1. MgScCuAg3 (space group R3m): DFT-HSE06 bulk modulus K 84 GPa